## Y2AsO2 (I4/mmm)
r2SCAN meta-GGA results
atomic volume: 18.2 Å^3/atom

## Ba2Cd2In (Immm)
r2SCAN+SOC results
atomic volume: 34.7 Å^3/atom

## HfAgCuIn (F-43m)
DFT (PBEsol) results
elastic stiffness constant C<sub>44</sub>: 67.10 GPa
intraband plasma frequency ω<sub>p</sub> (isotropic average): 5.294 eV
orientationally averaged ρλ figure of merit: 13.05 10⁻¹⁶ Ω m²
Poisson's ratio (Hill): 0.368
speed of sound (longitudinal, polycrystalline): 4.011 km/s
v<sub>t</sub> (polycrystal): 1.830 km/s

## NbHfPb2O6 (R3m, rhombohedral)
PBEsol+DMFT results
largest long-lived d-shell local moment in the paramagnetic state: 0.477 μ_B
largest instantaneous d-shell moment m<sub>inst</sub>: 1.482 μ_B
m*/m<sub>band</sub>: 1.477

## BaCaZnAs2 (Cmc21)
DFT (PBEsol) results
v<sub>t</sub> (polycrystal): 2.428 km/s
Θ<sub>D</sub> (elastic): 271.4 K

## In<sub>2</sub>PAs (P2<sub>1</sub>/m)
DFT-LDA results
atomic volume: 26.1 Å^3/atom

## Ba<sub>2</sub>PdAuP<sub>2</sub> (P-6m2)
DFT (PBEsol) results
formation energy from the elements: -0.97 eV per atom

## AlB<sub>3</sub>PNAs<sub>2</sub> (Cm)
r2SCAN meta-GGA results
remark: doubtful: the cell and its end members may not have kept one structure
ΔE<sub>mix</sub> vs. Cmm2 AlB<sub>3</sub>P<sub>2</sub>As<sub>2</sub> and Cmm2 AlB<sub>3</sub>N<sub>2</sub>As<sub>2</sub>: 64.90 meV atom⁻¹

## ScInZnSe<sub>3</sub> (Cmcm), +2% biaxial strain in the (010) plane
r2SCANh results
calculated energy band gap: 1.94 eV

## Ga<sub>2</sub>Al<sub>2</sub>BAs<sub>5</sub> (R3m)
GFN1-xTB (tight binding) results
G<sub>VRH</sub>: 30.51 GPa
Hill-averaged Young's modulus: 80.42 GPa
elastic stiffness constant C<sub>11</sub>: 114.8 GPa
elastic stiffness constant C<sub>12</sub>: 57.08 GPa
elastic stiffness constant C<sub>13</sub>: 43.82 GPa
elastic stiffness constant C<sub>33</sub>: 144.1 GPa

## D019 Fe<sub>3</sub>Ga, +1.6% uniaxial strain along [0001], other dimensions held
DFT (PBEsol) results
lowest zone-center optical phonon frequency (negative if imaginary): 138.6 cm⁻¹

## Ge3Si7 (Imm2)
PET-MAD-S 1.6 (machine-learned potential) results
K<sub>0</sub>: 82 GPa

## AgInGa4S4Se4 (P-42m), +1.5% shear strain between [110] and [001]
HSE06 hybrid DFT results
calculated energy band gap: 1.32 eV

## Sc<sub>3</sub>Pd<sub>2</sub>Ni (P4/mmm), -1% uniaxial strain along [110]
MACE-MPA-0 (machine-learned potential) results
energy relative to the unstrained structure: 0.571 meV atom⁻¹
stress along the uniaxial loading direction (positive for tension): -1.041 GPa

## La<sub>2</sub>FeMo<sub>3</sub>C<sub>4</sub> (C222)
MACE-MPA-0 (machine-learned potential) results
maximum zone-centre phonon frequency ω<sub>max</sub> of the modelled cell: 411.4 cm⁻¹

## Cs<sub>2</sub>MnCl<sub>5</sub>Br (I4mm)
MACE-MPA-0 (machine-learned potential) results
lowest zone-center optical phonon frequency (negative if imaginary): 39.39 cm⁻¹

## MgPt3 (Fmmm)
DFT (PBEsol) results
average DOS within approximately ±0.4 eV of the Fermi level: 0.966 states/eV per atom
maximum zone-centre phonon frequency ω<sub>max</sub> of the modelled cell: 286.8 cm⁻¹

## Cu2TiCl6 (R3)
rVV10 results
G<sub>VRH</sub>: 8.20 GPa
Hill-averaged Young's modulus: 21.78 GPa
elastic stiffness constant C<sub>11</sub>: 40.93 GPa
elastic stiffness constant C<sub>12</sub>: 20.29 GPa
elastic stiffness constant C<sub>13</sub>: 9.25 GPa

## NaC<sub>2</sub>O<sub>2</sub> (C2/m)
DD-RSH-CAM results
calculated energy band gap: 5.54 eV

## Ti<sub>2</sub>Sn (I4/mmm), +1.2% shear strain between [001] and [100]
PET-OMAD-S (machine-learned potential) results
lowest zone-center optical phonon frequency (negative if imaginary): 186.4 cm⁻¹

## Fr<sub>2</sub>Rb<sub>3</sub>KH<sub>6</sub> (Cm)
r2SCAN+rVV10 results
atomic volume: 27.7 Å^3/atom

## calcium indate (CaIn<sub>2</sub>O<sub>4</sub>) (Cmcm)
DFT (PBEsol) results
low-frequency dielectric constant: 21.8

## Ta<sub>2</sub>CoNi<sub>3</sub> (R-3m)
r2SCAN-L results
atomic volume: 12.7 Å^3/atom

## K<sub>2</sub>Li<sub>2</sub>ZrSe<sub>4</sub> (C2/m)
DFT (PBEsol) results
atomic volume: 23.7 Å^3/atom